First-principles data

formula; space group; case; method; remark; result
RbCu4Se3; P4/mmm; r2SCAN structure; r2SCAN with spin–orbit coupling; -; ⟨v_F⟩ 3.26 ×10⁵ m/s
monoclinic zirconia; -; O vacancy defect paired with a F atom occupying an O lattice site, charge 0, spin 1/2, on the O site with 4 Zr at a mean 2.21 Å and the O site with 3 Zr at a mean 2.09 Å, about C1 symmetry, nucleus: Zr with 6 O at 2.04 to 2.31 Å, 3.33 Å from the atom with the most spin; HSE06; not checked against measurements; "⁹¹Zr nuclear quadrupole coupling constant (NQCC) -23.2 MHz; EFG asymmetry (V_xx − V_yy)/V_zz 0.86"
(22-41)/(22-41) symmetric tilt interface with common [1-100] axis between two grains of hcp Ru; -; -; PBEsol; not checked against measurements; ideal work of separation 5.76 J/m²
interstitial hydrogen in amorphous gallium zinc oxide (Ga:Zn = 1:1); -; mean over sites; r2SCAN + transition-state theory; "a learned potential made the glass; not checked against measurements; in r2SCAN it would probably ionise first at some sites"; "log10 of the jump rate in Hz at 100 °C, lowest-barrier H hop between metal neighbours, charge state -1 2.8; log10 of the jump rate in Hz at 250 °C, lowest-barrier H hop between metal neighbours, charge state -1 5.7; log10 of the jump rate in Hz at 400 °C, lowest-barrier H hop between metal neighbours, charge state -1 7.4"
wurtzite GaN with Ca on 4.17% of the cation sites and Nb on 2.08% of the cation sites; -; stress-free, one quasi-random Ga45Ca2NbN48 cell, single domain; PBEsol; not checked against measurements; "e33 piezoelectric coefficient 0.83 C/m²; e31 piezoelectric coefficient -0.42 C/m²; e15 piezoelectric coefficient -0.29 C/m²; e31,f piezoelectric coefficient of a substrate-clamped film -0.66 C/m²"
silicon carbide; F-43m; Sb_Si at the (111) intrinsic stacking fault, charge +1; r2SCAN (VASP); -; "net atomic charge of Sb from Bader analysis, site nearest the fault plane 1.7 e; d_min(Sb–C) at the site closest to the fault plane 2.062 Å; off-site shift Δr(Sb) at the site closest to the fault 0.01 Å; Q_Bader(Sb), far from the fault 1.7 e; smallest antimony–carbon separation well away from the fault 2.062 Å; off-center displacement of Sb far from the fault 0.00 Å"
amorphous indium gallium zinc oxide with an atomic ratio of In:Ga:Zn = 1:4:1; -; "O atom (bonded to 1 In, 1 Ga and 1 Zn; 3.20 Å from the defect) at an O vacancy (charge +2; the missing O was bonded to 2 In and 1 Ga; nearest metals Ga at 2.2 Å, In at 2.5 Å, In at 2.6 Å, Ga at 3.1 Å and In at 3.4 Å)"; LAK on r2SCAN geometries; "such values missed their lab check; a learned potential made the glass"; ¹⁷O quadrupole coupling constant (C_Q) 5.20 MHz
melt-quenched amorphous InGaZnO4 (quench rate 3 K/ps); -; "O atom (bonded to 2 In and 1 Zn; 2.55 Å from the defect) at an O vacancy holding one H (charge -1; as H on metal; the missing O was bonded to 2 In, 1 Ga and 1 Zn; nearest metals Zn at 1.7 Å, Ga at 1.7 Å, In at 2.0 Å, In at 2.3 Å and Zn at 3.2 Å)"; r2SCAN; "such values missed their lab check; a learned potential made the glass; it may ionize in a larger cell; metals trap two of the electrons, and in HSE06 such forms are almost never as stable as charge +1"; "¹⁷O quadrupole coupling constant (C_Q) 5.07 MHz; electric-field-gradient (EFG) asymmetry η 0.23"
[Pt(OH)3(H2O)]⁻ = [Pt(OH)4]²⁻ + H⁺ (aqueous); -; -; r2SCAN-D4/SMD//B3LYP-D4 with no outer waters and a literature proton hydration energy; "the same calculation in ωB97M-V/SMD missed its lab check; the method's mean absolute error on like measurements is 4.0 log units"; acid dissociation constant (pKa) at 25 °C 12.0
two-atom system of uncharged Sb and Pt in free space; -; lowest electronic state found, positive if the Pt end is positive; scalar-relativistic r2SCAN; -; "electric dipole moment μ(r = 0.4 Å) 0.61 D; electric dipole moment μ(r = 0.45 Å) -0.36 D; electric dipole moment μ(r = 0.5 Å) 1.79 D; electric dipole moment μ(r = 0.6 Å) -1.94 D; electric dipole moment μ(r = 0.7 Å) -2.73 D; electric dipole moment μ(r = 0.8 Å) -2.88 D"
gas-phase reaction NbO(OEt)3 → NbO(OEt)2 + OEt; -; -; r2SCAN-D4//PBE0-D3(BJ); not checked against measurements; bond dissociation energy at 298 K (as an enthalpy) 432.2 kJ/mol
bare W(110); -; reaction MoOCl4 → MoOCl3* + Cl*, 1.13 nm² cell; rev-vdW-DF2//r2SCAN+rVV10; not checked against measurements; reaction energy to the adsorbed products relative to the separated reactants (annealed surface) -6.63 eV